Computed values

| Compound | System | Theory | Remark | Result |
|---|---|---|---|---|
| product complex of the gas-phase reaction WF6 + Si(OOH)(OSiH3)3 → W(OOSi(OSiH3)3)F5 + HF | singlet; second reactant: a molecular model of a hydroperoxide; surface modeled: silica | r²SCAN-D4//ωB97X-D3(BJ) | not checked against measurements | H<sub>rel</sub> (298 K, separated reactants as zero) -10.6 kJ/mol |
| Al-terminated CsCl-type RuAl(100) with one adsorbed H atom per cell | 142 Å² surface cell | r2SCAN | not checked against measurements; a wider cell would probably scatter more | k∥-conserving fraction of electron reflection 0.98; interband reflection probability of electrons 0.03 |